{"compound": "(101) surface of α-cristobalite SiO2 with 4.9 Q³ silanols per nm²", "system": "reaction Sn-O-H* + ZrCl4 → Sn-O-ZrCl3* + HCl (next cycle's ligand exchange; following O-H* + SnCl4 → O-SnCl3* + HCl and then O-SnCl3* + H2O → O-SnCl2(OH)* + HCl and then O-SnCl2(OH)* + H2O → O-SnCl(OH)2* + HCl and then O-SnCl(OH)2* + H2O → O-Sn(OH)3* + HCl; the grafted Sn is bonded to one O and one OH of the surface), 1.63 nm² cell", "method": "r²SCAN+rVV10", "remark": "the starting surface has a lower form; charges from the smooth valence density", "net charge on the reacting O atom from Bader analysis of the transition state [e]": -1.24, "net charge on the reacting H atom from Bader analysis of the transition state [e]": 0.41, "net charge on the reacting Zr atom from Bader analysis of the transition state [e]": 2.49, "net charge on the reacting Cl atom from Bader analysis of the transition state [e]": -0.39}